DFT results

1. Na3TeF in Pm-3m, +1% biaxial strain in the (001) plane: LDA V/N 19 A^3/atom
2. WCrNi6 in Pmm2, -2% strain applied along the [010] axis: GGA-PBEsol V/N 11 A^3/atom
3. Cd6S2Se3Te in Cm, ε_biax = +1.6% in the (001) plane: GW (G₀W₀@r²SCAN) calculated minimum vertical band gap 1.316 eV
4. hexagonal diamond Si, sheared by +2.25% between the [0001] and [1-100] axes: GGA-PBEsol (remark: doubtful: the gap is so narrow that the bands may be inverted) directionally averaged hole effective mass (harmonic mean) 0.262 m₀; vs experiment: unstrained Si (Fd-3m): hole mass = 0.49 m_e (300 K)
5. ordered Zr0.2Ti0.8Se2 in P-3m1, at p = 3 GPa: OFR2 calculated band gap 0.0 eV
6. AlMoCo10 in R-3: SevenNet-l3i5 (machine-learned potential) ΔEf -0.1 eV/atom
7. Nb2Ni in P4/nmm: optB86b-vdW (remark: doubtful: it includes the strain energy of another functional's geometry) ΔEf -0.1 eV/atom
8. ScAgZn2 in Fm-3m: LDA second-order elastic constant C44 94.10 GPa, ν (Hill average) 0.320, vL (polycrystal) 4.808 km/s, polycrystalline shear wave velocity 2.476 km/s, θD^el 333.4 K